HSE06 gives the V_Mo–V_Mo center in 2H-MoS2 (space group P63/mmc) (remark: v_Mo–v_Mo can rearrange into a lower defect) a net spin moment at charge -2 of 0 μB. r²SCAN+rVV10 gives the (001) face of LaBiOSe2 (space group P4/nmm) (Se termination above Bi) an outward relaxation of surface Se atoms relative to the slab center of 0.00 Å. HSE06 gives Ni_Ge in Bi4Ge3O12 (space group I-43d) an ε(+1/0) − E_v of 0.20 eV, an E_c − ε(+1/0) of 4.75 eV, an ε(0/−1) − E_v of 0.61 eV, an E_c − ε(0/−1) of 4.35 eV, an ε(−1/−2) − E_v of 2.16 eV and an E_c − ε(−1/−2) of 2.79 eV. r²SCAN with HSE06 band edges predicts that Li on Sr's site in Sr2In2O5 (space group C2/m) (remark: further charges may be stable) has a zero-phonon line (ZPL) for electron capture at q = 0 of 2.00 eV, a relaxation energy for electron capture in charge state 0 of 0.90 eV, a ⟨ħω⟩ (e⁻ capture, initial q = 0) of 46 meV, a lower bound on the electron–phonon coupling strength (Huang–Rhys S) for electron capture at defect charge 0 of 19.6, a classical barrier for electron capture by multiphonon emission at a center of charge 0 of 0.33 eV and a free-to-bound emission peak (radiative electron capture, initial q = 0) of 1.09 eV. r²SCAN with HSE06 band edges predicts that O_i in xenotime TbPO4 has a zero-phonon line (ZPL) for electron capture at q = -1 of 4.00 eV, a relaxation energy for electron capture in charge state -1 of 2.14 eV, a ⟨ħω⟩ (e⁻ capture, initial q = -1) of 78 meV, a lower bound on the electron–phonon coupling strength (Huang–Rhys S) for electron capture at defect charge -1 of 27.5, a classical barrier for electron capture by multiphonon emission at a center of charge -1 of 0.40 eV and a free-to-bound emission peak (radiative electron capture, initial q = -1) of 1.86 eV. r2SCAN predicts that the (112) surface of scheelite-type SrMoO4 (space group I41/a) (ending in O over O, from the bulk band edges) has an IP of 7.56 eV. HSE06 gives F_O in Mg2Ti3O8 (space group P63mc) (6c site (0.16, 0.84, 0.27)) (remark: further charges may be stable) an ε(+1/0) − E_v of 3.79 eV and an E_c − ε(+1/0) of 0.61 eV. r²SCAN+rVV10 with HSE06 band edges predicts that O_P in black P (optimal growth conditions for forming the defect) has a midgap formation energy of 2.07 eV. r²SCAN+rVV10 with HSE06 band edges predicts that F_Te in Ag2CdGeTe2Se2 (space group C2) has an ε(+1/−1) − E_v of 0.64 eV and an E_c − ε(+1/−1) of 0.16 eV. r2SCAN predicts that the (110) face of InTaF6 (space group Fm-3m) (2 F termination above InTaF2, from the bulk band edges) has an IP of 7.50 eV. r2SCAN gives the (110) face of PrRh3C (space group Pm-3m) (a half layer of Rh termination above PrRhC) an outward relaxation of surface Rh atoms relative to the slab center of -0.26 Å. r²SCAN+rVV10 with HSE06 band edges gives V_W in W2MoSe2S4 (space group P-6m2) (optimal growth conditions for forming the defect) (remark: further charges may be stable) a midgap formation energy of 4.27 eV. PBE0 gives Ge on Ga's site next to a vacancy of Ga in β-Ga2O3 (space group C2/m) an ε(0/−2) − E_v of 1.98 eV. HSE06 gives N on O's site in BaPd(SO4)2 (space group C2/m) (site 8j at 0.0 0.26 0.31) an ε(0/−1) − E_v of 2.39 eV and an E_c − ε(0/−1) of 0.93 eV. r2SCAN predicts that Zn in dilute solid solution in Y5Ru2 (space group C2/c) (remark: it replaces Ru) has a solution enthalpy at the solid solubility limit of 0.36 eV and a ΔV of 6.3 Å³ per solute atom. r²SCAN+rVV10 gives Mn in dilute solid solution in 2H-NbSe2 (remark: it replaces Nb; with a chemical potential of -2.67 eV for the replaced atom) an E_sol relative to the pure solute element of -1.14 eV.